First-principles data

With PBEsol, we obtain for TaOSe [Pmn21] a formation energy of -1.43 eV/atom.
Calculations on monoclinic PdPtNi2O4 [C2/m, #12] with LDA yield a formation energy of -0.98 eV/atom.
Calculations on orthorhombic K5Sr2P3 [Fmmm, #69] with PBE+D3(BJ) (remark: doubtful: it includes the strain energy of another functional's geometry) yield a formation energy of -0.53 eV/atom.
With PBEsol, we obtain for orthorhombic PbHf2SiO8 [Imm2, #44] a formation energy of -2.62 eV/atom.
With revPBE, we obtain for IrCu3N [Pm-3m] a formation energy of 0.61 eV/atom.
With PET-MAD-S 1.6 (machine-learned potential), we obtain for orthorhombic Ru3Mo [Pmmm, #47] a formation energy of 0.09 eV/atom.
Calculations on Co2ZnAs [Fm-3m] with PBEsol yield a formation energy of -0.08 eV/atom.
With PBE+U, we obtain for orthorhombic Sr3Eu2Rh14B10 [Fmmm, #69] a formation energy of -0.56 eV/atom.
Calculations on trigonal MnFe2NiGe2 [P3m1, #156] with MACE-MPA-0 (machine-learned potential) yield a formation energy of -0.15 eV/atom.
With MACE-MPA-0 (machine-learned potential), we obtain for rhombohedral Sc2ZnO4 [R3m, #160] a formation energy of -2.99 eV/atom.
Calculations on rhombohedral NaAgCl2 [R-3m, #166] with PBE+D3(BJ) yield a formation energy of -1.24 eV/atom.
Calculations on hexagonal Ca3SeTe2 [P-6m2, #187] with rev-vdW-DF2 yield a formation energy of -1.77 eV/atom.
Calculations on Zr8Mo4CN3 [P-3m1] with r2SCAN yield a formation energy of -0.61 eV/atom.
Calculations on tetragonal Ba2HfZrO6 [P4/mmm, #123] with MACE-MPA-0 (machine-learned potential) yield a formation energy of -3.45 eV/atom.
With optB86b-vdW, we obtain for tetragonal YScBN3 [I4mm, #107] (remark: doubtful: it includes the strain energy of another functional's geometry) a formation energy of -0.87 eV/atom.
With rev-vdW-DF2, we obtain for monoclinic Ge8SSe4Te3 [Pm, #6] a formation energy of -0.18 eV/atom.
With PBE, we obtain for trigonal InAl3N4 [P3m1, #156] a formation energy of -0.94 eV/atom.
With PBE, we obtain for rhombohedral Cd7S2Se5 [R-3m, #166] a formation energy of -0.48 eV/atom.
Calculations on ZnHgSTe [R3m] with PBE yield a formation energy of -0.34 eV/atom.
Calculations on AuBi3 [Pm-3m] with r2SCAN yield a formation energy of 0.27 eV/atom.
With LDA, we obtain for monoclinic W3MoSe2Te6 [Pm, #6] (remark: doubtful: it includes the strain energy of another functional's geometry) a formation energy of -0.26 eV/atom.
With MACE-MPA-0+D3(BJ) (machine-learned potential), we obtain for orthorhombic P2TeO8 [Pnnm, #58] (relaxed from the Pnnm structure) a formation energy of -1.74 eV/atom.
With PET-MAD-S 1.6 (machine-learned potential), we obtain for trigonal HfSiC2 [P3m1, #156] a formation energy of -0.20 eV/atom.
With r2SCAN, we obtain for rhombohedral Ta5Hf3C8 [R-3m, #166] a formation energy of -0.93 eV/atom.
With PBEsol, we obtain for trigonal InGa2Sb2As [P3m1, #156] a formation energy of -0.10 eV/atom.
Calculations on InGaAl2As2Sb2 [Cc] with SevenNet-l3i5 (machine-learned potential) yield a formation energy of -0.25 eV/atom.
With SevenNet-0 (machine-learned potential), we obtain for Ni3Ag3Sn2 [Pmm2] a formation energy of 0.05 eV/atom.
With PBEsol, we obtain for NbNF [Pmn21] a formation energy of -1.71 eV/atom.
With rev-vdW-DF2, we obtain for trigonal TiSn3S3Se5 [P3m1, #156] a formation energy of -0.59 eV/atom.
With PBEsol, we obtain for rhombohedral Nb4MoCN4 [R3m, #160] (remark: doubtful: it includes the strain energy of another functional's geometry) a formation energy of -0.92 eV/atom.
Calculations on rhombohedral Pb2STe [R-3m, #166] with PET-MAD-S 1.6 (machine-learned potential) yield a formation energy of -0.59 eV/atom.
Experimentally, MnAs (P63/mmc) has a formation enthalpy of -13.7 kcal/mol (298 K). Calculations on alpha-MnAs [P63/mmc] with AM05 yield a formation energy of -0.23 eV/atom.